{"formula": "the gas-phase ion-pair formation e⁻ + ZnMe(GeH3) → ZnMe⁺ + GeH3⁻ + e⁻", "xc": "CCSD(T)//ωB97X-D3(BJ)", "remark": "not checked against measurements", "thermochemical threshold E_th(0 K) [eV]": 8.60}
{"formula": "gas-phase dissociative electron attachment e⁻ + GeH2(OMe) → GeH2 + OCH3⁻", "xc": "r²SCAN-D4//ωB97X-D3(BJ)", "remark": "not checked against measurements", "thermochemical threshold E_th(0 K) [eV]": 1.28}
{"formula": "the gas-phase dissociative electron attachment e⁻ + C5F12 → CF3CF2CFCF2CF3⁻ + F", "case": "parent molecule: perfluoropentane", "xc": "B2GP-PLYP-D3(BJ)//ωB97X-D3(BJ)", "remark": "not checked against measurements", "thermochemical threshold E_th(0 K) [eV]": 2.02}
{"formula": "dissociative electron capture by gaseous YCl2 to give YCl + Cl⁻", "xc": "B2GP-PLYP-D3(BJ)//ωB97X-D3(BJ)", "remark": "not checked against measurements", "thermochemical threshold E_th(0 K) [eV]": 1.43}
{"formula": "polar dissociation of an isolated SbCl2I molecule to SbClI⁺ and Cl⁻ by electron impact", "xc": "CCSD(T)//ωB97X-D3(BJ)", "remark": "not checked against measurements", "thermochemical threshold E_th(0 K) [eV]": 7.72}
{"formula": "gas-phase dissociative electron attachment e⁻ + HNEtMe → NHEt⁻ + CH3", "case": "parent molecule: ethylmethylamine", "xc": "ωB97M-V//ωB97X-D3(BJ)", "remark": "not checked against measurements", "thermochemical threshold E_th(0 K) [eV]": 2.90}
{"formula": "the gas-phase ion-pair formation e⁻ + CH2FCHF2 → CHF2⁻ + CH2F⁺ + e⁻", "case": "parent molecule: 1,1,2-trifluoroethane", "xc": "r²SCAN-D4//ωB97X-D3(BJ)", "remark": "not checked against measurements", "thermochemical threshold E_th(0 K) [eV]": 12.41}
{"formula": "gas-phase dissociative ionization e⁻ + Ta(vinyl)Cl4 → Ta(vinyl)Cl3⁺ + Cl + 2 e⁻", "xc": "r²SCAN-D4//ωB97X-D3(BJ)", "remark": "not checked against measurements", "thermochemical threshold E_th(0 K) [eV]": 10.55}
{"formula": "dissociative electron capture by gaseous AuBr3 to give AuBr2 + Br⁻", "xc": "ωB97M-V//ωB97X-D3(BJ)", "remark": "not checked against measurements", "thermochemical threshold E_th(0 K) [eV]": -2.39}
{"formula": "gas-phase dissociative electron attachment e⁻ + NHSiMe3 → (CH3)3SiN + H⁻", "case": "parent molecule: trimethylsilylaminyl radical", "xc": "B2GP-PLYP-D3(BJ)//ωB97X-D3(BJ)", "remark": "not checked against measurements", "thermochemical threshold E_th(0 K) [eV]": 3.51}
{"formula": "the gas-phase dissociative ionization e⁻ + SnH(vinyl) → Sn(vinyl) + H⁺ + 2 e⁻", "xc": "CCSD(T)//ωB97X-D3(BJ)", "remark": "not checked against measurements", "thermochemical threshold E_th(0 K) [eV]": 16.22}
{"formula": "dissociative attachment process e + SbOCl2 → O + SbCl2⁻ in the gas phase", "xc": "PBE0-D3(BJ)//ωB97X-D3(BJ)", "remark": "not checked against measurements; a ground state's spin is unsure", "thermochemical threshold E_th(0 K) [eV]": 1.14}